compound & space group & case & functional & share of the lattice thermal conductivity that is tunnelling between modes at 300 K by the Boltzmann equation in a learned potential [%] & share of the heat-carrying phonons' scattering that is by four-phonon collisions at 300 K by the Boltzmann equation in a learned potential [%] & free path beyond which half of the heat is carried at 300 K by the Boltzmann equation in a learned potential [nm] & lattice thermal conductivity along a at 300 K by the Boltzmann equation in a learned potential [W/(m K)] & lattice thermal conductivity along b at 300 K by the Boltzmann equation in a learned potential [W/(m K)] & lattice thermal conductivity along c at 300 K by the Boltzmann equation in a learned potential [W/(m K)] \\
\hline
FeSbO$_4$ & I4$_1$md & temperature: 300 & Boltzmann equation in PET-OMat, on a structure that the potential relaxed and DFT didn't & 3.07 & 3.6 & 61.6 & 17.56 & 17.56 & 24.89 \\
Cs2Zn3Te4 & Ibam & temperature: 300 & Boltzmann equation in PET-MAD, on a structure that the potential relaxed and DFT didn't & 19.00 & 15.0 & 9.8 & 0.79 & 0.76 & 0.50 \\
V4O9 & P-6c2 & temperature: 300 & Boltzmann equation in PET-OMat, on a structure that the potential relaxed and DFT didn't & 32.87 & 24.0 & 5.2 & 1.04 & 1.04 & 2.20 \\
CuAl3SiAs4Se & P1 & temperature: 300 & Boltzmann equation in PET-MAD, on a structure that the potential relaxed and DFT didn't & 0.82 & 7.6 & 208.2 & 12.27 & 12.24 & 11.68 \\
NiGaAlO$_4$ & P4$_1$22 & temperature: 300 & Boltzmann equation in PET-OMat, on a structure that the potential relaxed and DFT didn't & 1.69 & 2.2 & 191.7 & 29.97 & 29.97 & 31.32 \\
rutile ZnF$_2$ & - & temperature: 300 & Boltzmann equation in PET-MAD, on a structure that the potential relaxed and DFT didn't & 5.49 & 12.1 & 10.5 & 6.54 & 6.54 & 8.77 \\
NiPtO$_2$ & Pmmm & temperature: 300 & Boltzmann equation in PET-MAD, on a structure that the potential relaxed and DFT didn't & 0.04 & 5.0 & 177.4 & 121.81 & 143.15 & 92.51 \\
Mg$_4$TiW$_2$O$_{12}$ & R-3 & temperature: 300 & Boltzmann equation in PET-MAD, on a structure that the potential relaxed and DFT didn't & 25.13 & 8.6 & 16.9 & 3.23 & 3.23 & 3.05 \\